Within r²SCAN, hexagonal Gd2 O2 Se1 (space group P6₃/mmc, no. 194) is found to have a mean electron mass of 0.89 electron masses.
NH4(C2HO4)(C2H2O4)·2H2O (space group P-1) was studied in r²SCAN+rVV10, where its mean electron mass equals 6.30 electron masses.
Within r²SCAN+U, monoclinic As2 Ba2 Fe1 O6 (space group C2/m, no. 12) is found to have a mean electron mass of 1.30 electron masses.
tetragonal Cs1 I3 Li2 (space group P-4m2, no. 115) was studied in r²SCAN+rVV10, where its mean electron mass equals 0.59 electron masses.